Simulation summary

crystal	space group	method	result
KTbO2	R-3m, no. 166	DFT (r2SCAN)	first-neighbor distance r(Tb–O) 2.32 angstrom; first-neighbor distance r(K–O) 2.79 angstrom
K2H(BH4)	Imm2, no. 44	DFT (r2SCAN)	first-neighbor distance r(B–H) 1.22 angstrom; first-neighbor distance r(K–H) 2.64 angstrom; minimum H–H interatomic distance 3.03 angstrom
BaNiAs2	Cmcm, no. 63	DFT (r2SCAN)	first-neighbor distance r(Ni–As) 2.43 angstrom; first-neighbor distance r(Ba–As) 3.31 angstrom
HfTiMoPd	P4mm, no. 99	DFT (r2SCAN)	first-neighbor distance r(Ti–Mo) 2.70 angstrom; first-neighbor distance r(Hf–Mo) 2.83 angstrom; first-neighbor distance r(Ti–Pd) 2.83 angstrom
Sr3Al	Cmcm, no. 63	DFT (r2SCAN)	first-neighbor distance r(Sr–Al) 3.38 angstrom
ErNiIn	P-62m	DFT (r2SCAN)	first-neighbor distance r(Ni–In) 2.64 angstrom; first-neighbor distance r(Er–Ni) 2.90 angstrom
FeIr5	Cm, no. 8	DFT (r2SCAN)	minimum Ir–Ir interatomic distance 2.65 angstrom; first-neighbor distance r(Fe–Ir) 2.66 angstrom
CmCrPo2O	C2/m, no. 12	DFT (r2SCAN)	first-neighbor distance r(Cr–O) 2.07 angstrom; shortest Cm–O bond length 2.34 angstrom; first-neighbor distance r(Cr–Po) 2.79 angstrom
CeTh3O8	Pm-3m, no. 221	DFT (r2SCAN)	first-neighbor distance r(Ce–O) 2.39 angstrom; first-neighbor distance r(Th–O) 2.42 angstrom
UIrGe	Pnma, no. 62	DFT (r2SCAN)	first-neighbor distance r(Ir–Ge) 2.55 angstrom; first-neighbor distance r(U–Ir) 2.89 angstrom
CuZnCoF6	C2/c, no. 15	r²SCAN+U	first-neighbor distance r(Cu–F) 1.94 angstrom; first-neighbor distance r(Zn–F) 1.94 angstrom; first-neighbor distance r(Co–F) 2.00 angstrom
SmRu2Si2	I4/mmm, no. 139	DFT (r2SCAN)	first-neighbor distance r(Ru–Si) 2.37 angstrom; first-neighbor distance r(Sm–Ru) 3.20 angstrom
Rb3Tm3ThTe8	R-3m, no. 166	r²SCAN+rVV10	first-neighbor distance r(Tm–Te) 3.05 angstrom; first-neighbor distance r(Th–Te) 3.14 angstrom; first-neighbor distance r(Rb–Te) 3.62 angstrom
nickel(III) phosphate (NiPO4)	Pna21, no. 33	r²SCAN+U	first-neighbor distance r(P–O) 1.54 angstrom; first-neighbor distance r(Ni–O) 1.83 angstrom
Ba2SrTeO6	Fm-3m, no. 225	DFT (r2SCAN)	first-neighbor distance r(Te–O) 1.93 angstrom; first-neighbor distance r(Sr–O) 2.38 angstrom; first-neighbor distance r(Ba–O) 3.05 angstrom
SrTiV2O8	C2/c	DFT (r2SCAN)	first-neighbor distance r(V–O) 1.65 angstrom; first-neighbor distance r(Ti–O) 1.92 angstrom; first-neighbor distance r(Sr–O) 2.57 angstrom
ordered Ba0.2Ca0.8Pd	P4/mmm, no. 123	DFT (r2SCAN)	first-neighbor distance r(Ca–Pd) 2.97 angstrom; first-neighbor distance r(Ba–Pd) 3.36 angstrom
V2MoAl	P4/mmm, no. 123	DFT (r2SCAN)	first-neighbor distance r(V–Al) 2.66 angstrom; first-neighbor distance r(V–Mo) 2.66 angstrom
MnPd5Zn6	Immm	DFT (r2SCAN)	first-neighbor distance r(Pd–Zn) 2.59 angstrom; first-neighbor distance r(Mn–Zn) 2.72 angstrom
GdPdAl	Pnma	DFT (r2SCAN)	first-neighbor distance r(Pd–Al) 2.60 angstrom; first-neighbor distance r(Gd–Pd) 2.85 angstrom
SrAuGa	P-6m2, no. 187	DFT (r2SCAN)	first-neighbor distance r(Au–Ga) 2.63 angstrom; first-neighbor distance r(Sr–Au) 3.36 angstrom
TaV2W3Mo6	Cmmm	DFT (r2SCAN)	first-neighbor distance r(V–Mo) 2.67 angstrom; first-neighbor distance r(Ta–Mo) 2.71 angstrom; first-neighbor distance r(W–Mo) 2.72 angstrom; minimum W–W interatomic distance 2.73 angstrom
TaNbCrFe	P4mm	DFT (r2SCAN)	first-neighbor distance r(Nb–Cr) 2.66 angstrom; first-neighbor distance r(Ta–Fe) 2.66 angstrom
CsKSnF4	I4mm, no. 107	r²SCAN+rVV10	first-neighbor distance r(Sn–F) 2.10 angstrom; first-neighbor distance r(K–F) 2.48 angstrom; first-neighbor distance r(Cs–F) 3.05 angstrom